DFT results

Crystal, Case, Functional, Remark, "log10(net TOF / s⁻¹) at 150 °C, without competing reactions", "log10(net TOF / s⁻¹) at 250 °C, without competing reactions", "log10(net TOF / s⁻¹) at 350 °C, without competing reactions"
"methylated amorphous SiO2 (a model of SiOCH), with 2.8 Si-CH3 and 1.4 OH per nm²", "reaction [C4H12NSi]* + CoCp(CO)2 → [C4H12NSi]Co(C5H5)(CO)* + CO (CoCp(CO)2 = dicarbonyl(cyclopentadienyl)cobalt) at a full inhibitor layer of bis(dimethylamino)dimethylsilane (bound by SiMe2(NMe2)2 + H* → SiC4H12N* + C2H7N; 0.7 per nm²), 1.45 nm² cell, gas at 10 Pa", transition-state theory on HSE06-D3(BJ)//r2SCAN+rVV10, not checked against measurements; its electronic state is in doubt; one patch of a glass that a learned potential made; the slab may have a lower form; with estimated vibrations, -14.1, -11.6, -9.8